Computed values

CoCuGe$_{2}$(100) surface [Pmn2$_{1}$, orthorhombic], 8.7 Å film by DFT (PBEsol) => DOS within ~0.2 eV of E$_{F}$ 0.593 states/eV per atom
C14 Be$_{2}$Cr(10-10) surface, 3.6 Å film by DFT (PBE) (remark: doubtful) => DOS within ~0.2 eV of E$_{F}$ 0.672 states/eV per atom
L10 NiPt [P4/mmm], (110) surface, 11.5 Å film by DFT (LDA) => DOS within ~0.2 eV of E$_{F}$ 1.685 states/eV per atom, spin polarisation near the Fermi level -55.07 %, largest local spin magnetic moment μ$_{spin}$ 0.787 μ_B
eta-AuSn4 [Ccce], (001) surface, 13.3 Å film by DFT (PBEsol) => DOS within ~0.2 eV of E$_{F}$ 0.576 states/eV per atom
AlN, (001) film, about 10 Å thick, with B for the outermost Al by DFT (PBEsol) => DOS within ~0.2 eV of E$_{F}$ 0.104 states/eV per atom
HfWN$_{2}$ [P-3m1, trigonal] by DFT (PBEsol) => DOS within ~0.2 eV of E$_{F}$ 0.220 states/eV per atom, avg. Fermi velocity v$_{F}$ 4.162 10⁵ m/s
SnGe, (100) film, about 11 Å thick, with Ta for the outermost Sn by DFT (PBEsol) => DOS within ~0.2 eV of E$_{F}$ 0.485 states/eV per atom
face-centered tetragonal In by r2SCAN+SOC => DOS within ~0.2 eV of E$_{F}$ 0.414 states/eV per atom, avg. Fermi velocity v$_{F}$ 15.66 10⁵ m/s
β-NiAl(110) surface, 4.1 Å film by revPBE => DOS within ~0.2 eV of E$_{F}$ 0.744 states/eV per atom
CsNaAu2 [P4/mmm], (110) surface, 11.1 Å film by DFT (LDA) => DOS within ~0.2 eV of E$_{F}$ 0.085 states/eV per atom
BaMn$_{2}$P$_{2}$, (101) film, about 7 Å thick by WC => DOS within ~0.2 eV of E$_{F}$ 0.782 states/eV per atom, spin polarisation near the Fermi level -52.48 %, largest local spin magnetic moment μ$_{spin}$ 2.734 μ_B
TiNbP$_{2}$ [Imm2, orthorhombic] by DFT (PBEsol) => DOS within ~0.2 eV of E$_{F}$ 0.960 states/eV per atom, avg. Fermi velocity v$_{F}$ 2.011 10⁵ m/s
Y$_{4}$AgHg$_{2}$In [R-3m, rhombohedral] by DFT (r2SCAN) => DOS within ~0.2 eV of E$_{F}$ 0.747 states/eV per atom
Fe$_{2}$CoNi [P4/mmm, tetragonal] by DFT (PBE) => DOS within ~0.2 eV of E$_{F}$ 1.130 states/eV per atom, spin polarisation near the Fermi level -74.99 %, largest local spin magnetic moment μ$_{spin}$ 2.656 μ_B
LaTe, (001) film, about 10 Å thick, with Ce for the outermost La by DFT (PBE) => DOS within ~0.2 eV of E$_{F}$ 2.934 states/eV per atom, spin polarisation near the Fermi level 81.14 %, largest local spin magnetic moment μ$_{spin}$ 1.122 μ_B
AgInSe2 [P4/nmm] by PBEsol+D3(BJ) => DOS within ~0.2 eV of E$_{F}$ 0.290 states/eV per atom
Ag$_{2}$CuSn(010) surface [P2$_{1}$/m, monoclinic], 6.9 Å film by RPBE (remark: doubtful) => DOS within ~0.2 eV of E$_{F}$ 0.326 states/eV per atom
NiSi2 [Fm-3m], (111) surface, 12.4 Å film by DFT (r2SCAN) => DOS within ~0.2 eV of E$_{F}$ 0.283 states/eV per atom
L10 FePt [P4/mmm], (110) surface, 9.5 Å film by LDA (VWN) => DOS within ~0.2 eV of E$_{F}$ 0.948 states/eV per atom, largest local spin magnetic moment μ$_{spin}$ 3.054 μ_B
TiMoC$_{2}$(11-20) surface [R-3m, rhombohedral], 9.1 Å film by DFT (r2SCAN) => DOS within ~0.2 eV of E$_{F}$ 0.392 states/eV per atom
RhNiAs(100) surface [P4/nmm, tetragonal], 5.3 Å film by DFT (PBEsol) (remark: doubtful) => DOS within ~0.2 eV of E$_{F}$ 0.654 states/eV per atom
Hf$_{2}$Si(101) surface [I4/mcm, tetragonal], 10.0 Å film by SCAN => DOS within ~0.2 eV of E$_{F}$ 0.555 states/eV per atom
PdNi(001) surface [Pmmn, orthorhombic], 5.4 Å film by DFT (PBE) => DOS within ~0.2 eV of E$_{F}$ 1.813 states/eV per atom, spin polarisation near the Fermi level -83.69 %, largest local spin magnetic moment μ$_{spin}$ 0.896 μ_B
Ca2P [R-3m], (11-20) surface, 14.6 Å film by DFT (r2SCAN) => DOS within ~0.2 eV of E$_{F}$ 0.426 states/eV per atom
Cu3Au-type La$_{3}$In(111) surface, 8.8 Å film by DFT (PBE) => DOS within ~0.2 eV of E$_{F}$ 1.397 states/eV per atom
AuCuAl$_{4}$(100) surface [I422, tetragonal], 6.2 Å film by PBE+D3 => DOS within ~0.2 eV of E$_{F}$ 0.474 states/eV per atom
hcp Cd(0001) surface, 13.2 Å film by DFT (PBE) (remark: doubtful) => DOS within ~0.2 eV of E$_{F}$ 0.256 states/eV per atom
Fe$_{2}$Ni$_{3}$ [C2/m, monoclinic] by DFT (PBEsol) => DOS within ~0.2 eV of E$_{F}$ 1.000 states/eV per atom, spin polarisation near the Fermi level -66.94 %, largest local spin magnetic moment μ$_{spin}$ 2.608 μ_B
LiFeAs [P4/nmm, tetragonal] by vdW-DF-C09 => DOS within ~0.2 eV of E$_{F}$ 0.597 states/eV per atom, spin polarisation near the Fermi level -41.61 %, largest local spin magnetic moment μ$_{spin}$ 0.331 μ_B
TaSi2, (0001) film, about 9 Å thick, with Nb for the outermost Ta by DFT (PBE) => DOS within ~0.2 eV of E$_{F}$ 0.715 states/eV per atom
SnCuO$_{2}$ [P4mm, tetragonal], sheet, 2 layers by optB86b-vdW+U (remark: doubtful: the k-mesh, or the interpolation on it, may be too coarse) => DOS within ~0.2 eV of E$_{F}$ 0.383 states/eV per atom
C14 HfAl$_{2}$(10-10) surface [P6$_{3}$/mmc, hexagonal], 9.0 Å film by DFT (PBE) => DOS within ~0.2 eV of E$_{F}$ 0.478 states/eV per atom